We ran r2SCAN on Ac<sub>2</sub>MgSiO<sub>6</sub> [#36] and found that its magnetic moment per atom is 0.00 μB/atom.

We ran r2SCAN on Dy2S3 [R-3] (remark: 4f moments left out) and found that its magnetic moment per atom is 0.00 μB/atom.

When FeRuSi (iron ruthenium silicide) [#62] is calculated with PBEsol, the magnetic moment per atom is 0.00 μB/atom.

When CsNaTl<sub>2</sub>W<sub>2</sub>O<sub>8</sub> [#164] is calculated with HSE06, the magnetic moment per atom is 0.00 μB/atom.

When RbScTe<sub>2</sub> (rubidium scandium telluride) [#164] is calculated with r2SCAN+rVV10, the magnetic moment per atom is 0.00 μB/atom.

We ran r2SCAN on Ca<sub>2</sub>Pt<sub>9</sub>B<sub>5</sub> (calcium platinum boride) [#8] and found that its magnetic moment per atom is 0.00 μB/atom.

We ran r2SCAN on TiCo<sub>3</sub>Si<sub>2</sub> (titanium cobalt silicide) [#191] and found that its magnetic moment per atom is 0.09 μB/atom.

When tetragonal SmVO<sub>4</sub> [#141] is calculated with PBE (remark: 4f moments left out), the magnetic moment per atom is 0.00 μB/atom.

When NaB<sub>2</sub>F<sub>7</sub> [#8] is calculated with r2SCAN, the magnetic moment per atom is 0.00 μB/atom.

When Rb2LiDyBr6 [Fm-3m] is calculated with PBE (remark: 4f moments left out), the magnetic moment per atom is 0.00 μB/atom.

When SnGe<sub>2</sub>N<sub>4</sub> [#227] is calculated with r2SCAN, the magnetic moment per atom is 0.00 μB/atom.

When HgCl (mercury chloride) [#71] is calculated with r2SCAN+rVV10, the magnetic moment per atom is 0.00 μB/atom.